Calculated properties

At the PBEsol level, CsRb3H4 [Pm-3m] shows a formation energy of -0.2 eV per atom.
At the SevenNet-l3i5 (machine-learned potential) level, GaInAl2O6 [R3] shows an elastic Debye temperature of 649.0 K.
At the r2SCAN level, the (010) surface of Ta3Hf2C5 [Immm] (slab thickness = 9.0 Å) shows a work function of 3.5 eV.
At the PET-OMat-S+D3(BJ) (machine-learned potential) level, the (001) surface of AgTaS3 [Pnma] (6.1 Å film) shows a surface energy of 0.3 J/m².
At the HSE06@PBE level, the (100) surface of monoclinic aluminium niobate (slab thickness = 11.6 Å) shows a calculated band gap of 5.4 eV.
According to PBE, Fe substituting for Ni in MnP-type NiSi [Pnma] (6.25% Fe) has a lattice constant a of 5.213 Å, a lattice constant b of 3.289 Å, a lattice constant c of 5.692 Å, a mean distance from the doped site to its 10 nearest neighbours of 2.477 Å and a change in volume per atom of -0.165 %.
At the SCAN level, NbSeSBr2 [Cm] shows a calculated band gap of 1.3 eV.
According to RPBE, Ta6CN5 [Amm2] has a density of states within about 0.4 eV of the Fermi level of 0.129 states/eV per atom.
According to PBE, a free-standing 2D crystal of ZrHfSeS3O2 (-2% in-plane biaxial strain) has a lattice constant a of 3.458 Å, a lattice constant b of 4.934 Å and a height between the outermost atoms of 6.362 Å.
According to PBEsol, the (100) surface of orthorhombic magnesium silicon nitride (slab thickness = 10.6 Å) has an electron affinity of 2.6 eV.
According to PET-OMat-S (machine-learned potential), a neutral W antisite on the Al site (next to 8 Al and 4 W) in Al5CuMoW [P4/mmm] (32-atom supercell, elemental reference states) has a formation energy of 1.4 eV.
At the LDA level, Bi at the Sn position in SnAg3 [P-6m2] (25% Bi-doped) shows a lattice constant a of 3.039 Å, a lattice constant c of 9.260 Å, a mean distance from the doped site to its 12 nearest neighbours of 3.045 Å and a change in volume per atom of 2.565 %.
According to HSE06@PBE, the (100) surface of t-zirconium dioxide (slab thickness = 3.6 Å) has a calculated smallest direct gap of 5.549 eV. As measured, ZrO2 (tetragonal, P42/nmc) has a smallest direct gap of 5.87 eV (film, nanostructure, 5 nm layers in Al2O3 nanolaminate, Al2O3 absorption subtracted, optical transmission and reflection).
According to PBE, the (11-20) surface of delta-WN [P-6m2] (8.6 Å film) has a work function of 4.5 eV. In the lab, WN (phase not stated) shows a work function of 5 eV (capacitor top electrode material).
At the WC level, a neutral Te vacancy (site 2 of 2) in Be3CdS2Te2 [R3m] (32-atom cell) shows a calculated widest gap near the Fermi level of 0.456 eV and a calculated gap between filled and empty levels of 0.456 eV.
According to EAM (force field), AlMo3 [Immm] has a bulk modulus of 168 GPa.
According to PBE, the (11-20) surface of ZnHfO3 [R3c] (5.3 Å film) has an electron affinity of 3.3 eV.
According to r2SCAN, Al4Y3LaO12 [Im-3m] has a volume of 10 Å³ per atom.
At the HSE06@PBE level, the (110) surface of zinc-blende GaN [F-43m] (9.5 Å film) shows an electron affinity of 3.9 eV. As measured, GaN (P63mc) has an electron affinity of 4.06 eV (approximate).
At the HSE06 level, the neutral O vacancy (next to 4 Cu) in Cu5Ag3O4 [Cm] (supercell size: 24 atoms) shows a calculated widest gap near the Fermi level of 1.568 eV and a calculated gap between filled and empty levels of 1.568 eV.
According to BLYP, the (001) surface of β-iron monoboride (slab thickness = 8.0 Å) has a magnetic moment of 0.9 μB per atom.
At the r2SCAN level, Ga3AlAsP3 [R3m] shows a calculated widest gap near the Fermi level of 1.611 eV and a calculated gap between filled and empty levels of 1.611 eV.
According to PET-OMAD-S (machine-learned potential), the (010) surface of Al4Mg [P-1] (slab thickness = 18.8 Å) (remark: doubtful) has a surface energy of 1.0 J/m².
According to PBE, the neutral Mg vacancy in wurtzite magnesium telluride (supercell size: 36 atoms) (remark: doubtful) has a net spin moment of the cell of 2 μB.
According to LDA, O at the N position in MoZrN2 [P-6m2] (1 of 18 replaced) (remark: doubtful: it includes the strain energy of another functional's geometry) has a substitution energy of -1.1 eV.
According to HSE06, Sn3SSeTe [P3m1] has a calculated smallest direct gap of 0.377 eV.
According to PET-MAD-S 1.6 (machine-learned potential), the neutral Si vacancy in alpha-strontium disilicide (24-atom simulation cell, Si-rich chemical potentials) has a formation energy of 0.6 eV.
According to vdW-DF-cx, the (11-20) surface of molybdenum mononitride (MoN) [P63/mmc] (slab thickness = 7.1 Å) (remark: doubtful: it includes the strain energy of another functional's geometry) has a surface energy of 3.0 J/m².
At the HSE06@PBE level, the (010) surface of MgZnO2 [Cm] (6.5 Å film) shows an electron affinity of 3.3 eV.
At the PBE level, Ni2PI [Pmn21] shows a lattice constant a of 3.493 Å, a lattice constant b of 6.847 Å, a lattice constant c of 6.236 Å, a density of 6.129 g/cm³, a mean distance to the nearest neighbour of 2.308 Å and a shortest distance between two atoms of 2.206 Å.
According to r2SCAN, Zr at the Hf position in hafnia (HfO2) [Pbca] (6.25% Zr-doped) has a lattice constant a of 5.165 Å, a lattice constant b of 5.295 Å, a lattice constant c of 10.15 Å, a mean distance from the doped site to its 7 nearest neighbours of 2.157 Å and a change in volume per atom of 0.143 %.
At the PET-OMat-S (machine-learned potential) level, Ga4Sb3As [P-43m] shows a bulk modulus of 47 GPa.